Computed values

We ran r2SCAN+U on RaUP2O8 in #15 and found that its formation energy is -3.14 eV per atom.

When Pt3Ni4V in #139 is calculated with r2SCAN, the unscreened plasma energy of free electrons is 4.05 eV, the least unscreened plasma energy over polarisations is 3.41 eV, the lowest plasmon is 23.02 eV, the plasmonic quality −ε1/ε2 at 633 nm is 0.51, the sunlight absorbed by an opaque piece is 27 % and the daylight through a 10 nm film is 14 %.

We ran r2SCAN+rVV10 shifted to the HSE06 gap on C16H16ClNO2S2 in Pc and found that its onset of direct absorption at 1 per μm is 3.00 eV, its calculated onset above band gap is 0.06 eV, its onset of direct absorption at 10 per μm is 3.74 eV, its direct absorption at 589 nm is 0.00 per μm and its efficiency of an ideal solar cell 0.5 μm thick by direct absorption is 3.6 %.

When Ca12Bi4N3S in Im-3m is calculated with r2SCAN+rVV10, the states at Fermi level with spin-orbit coupling is 0.15 per eV per atom.

When In3Au3AgPd2 in #189 is calculated with r2SCAN, the unscreened plasma energy of free electrons is 6.51 eV, the least unscreened plasma energy over polarisations is 6.12 eV, the plasmonic quality −ε1/ε2 at 633 nm is 1.4, the sunlight absorbed by an opaque piece is 26 %, the daylight through a 10 nm film is 40 % and the width of hyperbolic range is 0.00 eV.

When SiH2SeS in P1 is calculated with r2SCAN with spin–orbit coupling, the valence spin splitting is 1 meV, the valence spin splitting coefficient α is 0.09 eV Å and the conduction spin splitting is 0.00 meV.

We ran r2SCAN on ScHf2InN in P4/mmm and found that its mean Bader basin volume (Sc) is 11.4 Å³, its mean Bader basin volume (Hf) is 17.0 Å³, its mean Bader basin volume (In) is 29.9 Å³ and its mean Bader basin volume (N) is 12.8 Å³.

We ran r2SCAN+rVV10 on KAgYCl5 in C2/c and found that its volume is 28.5 Å³ per atom.

We ran r2SCAN+rVV10 on TlHgKTe in #216 and found that its electron density of states mass is 2.1 m_e, its effective density of conduction states at 300 K is 7.7e+19 per cm³, its distance to the next conduction band is 1.27 eV, its hole mass is 1.1 m_e, its hole density of states mass is 5.3 m_e and its effective density of valence states at 300 K is 3e+20 per cm³.

When Bi2SbTe in #166 is calculated with r2SCAN+rVV10 (remark: metallic, and in good metals electrons carry most of the heat), the electronic thermal conductivity by Wiedemann Franz at 300 K (PBEsol + spin-orbit coupling) is 34 W/(m K), the bulk over shear modulus is 5.03, the longitudinal sound speed is 2.89 km/s, the transverse sound speed is 1.15 km/s, the mean sound speed is 1.30 km/s, the Debye temperature is 121 K and the minimum lattice thermal conductivity is 0.28 W/(m K).

We ran HSE06 on MoRbCs2Br6 in #225 and found that its calculated least direct gap is 3.53 eV.

When SnScTe3 in #11 is calculated with r2SCAN+rVV10, the field gradient Vzz (Sc) is 0.64 ×10²¹ V/m², the field gradient's asymmetry (Sc) is 0.49, the quadrupole coupling size (Sc) is 3.41 MHz, the highest NQR line (Sc) is 0.712 MHz, the field gradient Vzz (Sn) is -4.05 ×10²¹ V/m² and the field gradient's asymmetry (Sn) is 0.33.

When Sr5Al9 in R-3m is calculated with r2SCAN, the plasma frequency is 3.10 eV, the rms Fermi velocity is 4.82 ×10⁵ m/s, the resistivity times mean free path is 26.3 ×10⁻¹⁶ Ω m², the lowest plasma frequency is 1.42 eV, the highest plasma frequency is 3.66 eV and the resistivity times mean free path along best axis is 19.3 ×10⁻¹⁶ Ω m².

We ran r2SCAN on Tc7U4Si6 in #229 and found that its magnetisation is 0.12 T and its spin polarisation at Fermi level is 20 %.

When GaNi7P2 in #139 is calculated with r2SCAN, the states at the Fermi level per eV per atom of its element (Ni 3d) is 0.52, the states at the Fermi level per eV per atom of its element (Ga 4s) is 0.056, the states at the Fermi level per eV per atom of its element (Ga 4p) is 0.15 and the states at the Fermi level per eV per atom of its element (P 3p) is 0.35.

We ran r2SCAN+rVV10 on C12H21NO in #4 and found that its bulk modulus is 12 GPa.

When Pd4Hf2ScGe4 in #71 is calculated with r2SCAN, the electrons per atom (filled shells, Sc 3d) is 1.8, the band centre from the Fermi level (filled shells, Sc 3d) is -1.87 eV, the electrons per atom (filled shells, Hf 5d) is 2.9, the band centre from the Fermi level (filled shells, Hf 5d) is -2.79 eV, the electrons per atom (filled shells, Pd 4d) is 9.2 and the band centre from the Fermi level (filled shells, Pd 4d) is -3.95 eV.

We ran r2SCAN+rVV10 shifted to the HSE06 gap on C18H18Cu3N18Na2O6 in #2 and found that its refractive index at 589 nm (at 50° from b) is 1.61, its refractive index at 589 nm (at 26° from a) is 2.07 and its refractive index at 589 nm (at 30° from c) is 2.27.

We ran r2SCAN on TbRuGe in Pnma and found that its states at the Fermi level is 0.73 per eV per atom.

When CaIn2SnTe4 in P2/m is calculated with r2SCAN+rVV10 (remark: metallic, and in good metals electrons carry most of the heat), the bulk over shear modulus is 2.49, the longitudinal sound speed is 3.38 km/s, the transverse sound speed is 1.73 km/s, the mean sound speed is 1.94 km/s, the Debye temperature is 184 K and the minimum lattice thermal conductivity is 0.39 W/(m K).

When CaAlGe in P-6m2 is calculated with r2SCAN, the states at the Fermi level per eV per atom of its element (Ca 3d) is 0.32, the states at the Fermi level per eV per atom of its element (Al 3p) is 0.14, the states at the Fermi level per eV per atom of its element (Ge 4s) is 0.020 and the states at the Fermi level per eV per atom of its element (Ge 4p) is 0.14.

When ZnCu2Y3 in #123 is calculated with r2SCAN, the elastic constant (C11) is 115 GPa, the elastic constant (C12) is 50.3 GPa, the elastic constant (C13) is 50.9 GPa, the elastic constant (C33) is 111 GPa, the elastic constant (C44) is 38.9 GPa and the elastic constant (C66) is 40.9 GPa.

We ran r2SCAN on AlMg3Ba2Ge4 in #115 and found that its unscreened plasma energy of free electrons is 4.45 eV, its least unscreened plasma energy over polarisations is 0.80 eV, its lowest plasmon is 12.02 eV, its sunlight absorbed by an opaque piece is 49 %, its daylight through a 10 nm film is 26 % and its width of hyperbolic range is 0.84 eV.

When NbTaMg2N4 in #10 is calculated with r2SCAN, the elastic constant (C11) is 490 GPa, the elastic constant (C12) is 120 GPa, the elastic constant (C13) is 102 GPa, the elastic constant (C22) is 496 GPa, the elastic constant (C23) is 102 GPa and the elastic constant (C33) is 440 GPa.

We ran r2SCAN on Pt4MnLa2Si3 in #115 and found that its magnetic moment is 0.00 μB per atom.

We ran r2SCAN+rVV10 on C2S7Cl6 in #2 and found that its energy above hull is 96 meV/atom, its cohesive energy is 3.11 eV/atom and its density is 2.07 g/cm³.

We ran r2SCAN+rVV10 on C10H18N4O4S3 in P-1 and found that its hole mass (at 10° from a) is 1.9 m_e, its hole mass (at 12° from b) is 7.7 m_e and its hole mass (at 6° from the normal to the ab plane) is 25 m_e.

When SnIn2Ir2RhY3 in #38 is calculated with r2SCAN, the states at the Fermi level per eV per atom of its element (Y 4d) is 0.70, the states at the Fermi level per eV per atom of its element (Rh 4d) is 0.49, the states at the Fermi level per eV per atom of its element (Ir 5d) is 0.43, the states at the Fermi level per eV per atom of its element (In 5s) is 0.034, the states at the Fermi level per eV per atom of its element (In 5p) is 0.57 and the states at the Fermi level per eV per atom of its element (Sn 5s) is 0.033.

When Zn2TeS in #8 is calculated with r2SCAN shifted to the HSE06 gap, the refractive index at long wavelengths is 2.55, the electronic permittivity is 6.50, the refractive index at 589 nm is 2.76, the birefringence at long wavelengths is 0.014, the birefringence at 589 nm is 0.049 and the onset of direct absorption at 1 per μm is 2.47 eV.

When Ga3PtSr in #63 is calculated with r2SCAN, the unscreened plasma energy of free electrons is 4.16 eV, the least unscreened plasma energy over polarisations is 3.70 eV, the lowest plasmon is 12.75 eV, the plasmonic quality −ε1/ε2 at 633 nm is 0.31, the sunlight absorbed by an opaque piece is 38 % and the daylight through a 10 nm film is 26 %.

We ran r2SCAN on Pt6MnZr in #123 and found that its mean Bader charge (Zr) is 1.95 e, its mean Bader charge (Mn) is 1.11 e and its mean Bader charge (Pt) is -0.51 e.

We ran HSE06 on Cr4GaS8 in #216 and found that its calculated gap of one spin is 1.64 eV.